Simulation summary

Task: estimate the PBEsol result for a two-dimensional (2D) nanosheet of MoZrTaTe6.
Answer: work function 4.68 eV

Task: estimate the SCAN result for a two-dimensional (2D) nanosheet of NbSe2 (niobium(IV) selenide).
Answer: work function 5.68 eV

Q: What does LDA give for a two-dimensional (2D) nanosheet of SbSBr (antimony sulfide bromide) (in the unit cell of NiSBr)?
A: The work function is 5.69 eV.

Task: estimate the PBE result for a two-dimensional (2D) nanosheet of TaSe2 (tantalum(IV) selenide).
Answer: work function 4.65 eV

Q: What does PBE give for a sheet of MoTe2 (+1.5% biaxial strain in its plane)?
A: The work function is 4.55 eV.

Task: estimate the LDA result for a two-dimensional (2D) nanosheet of AgBiPCl (remark: doubtful).
Answer: work function 4.09 eV

Q: What does PBEsol give for a sheet of HfSnS2Se2?
A: The work function is 5.87 eV.

Task: estimate the PBEsol result for a two-dimensional (2D) nanosheet of YCI (isotropic in-plane strain of +1.2%).
Answer: work function 4.59 eV